Simulation summary

Compound, Case, Method, Remark, Stable charge state q at EF = EV (amorphous InGa3Zn2O8) [e], Charge state of lowest formation energy at the conduction band minimum of amorphous InGa3Zn2O8 [e]
Ga_Hf defect near the interface between amorphous HfO2 and the amorphous InGa3Zn2O8 beneath it, "0.8 Å from interface 2 in a-HfO2, coordinated by 6 O", r²SCAN, one site in one model; shallow levels aren't counted, 1, -1